Compound; Symmetry; Theory; Speed of sound (shear waves, polycrystal) [km s⁻¹]; θ_D from the mean sound velocity [K]
MnFeCo₄Ni₄; Pmm2; SevenNet-0 (machine-learned potential); 2.677; 404.0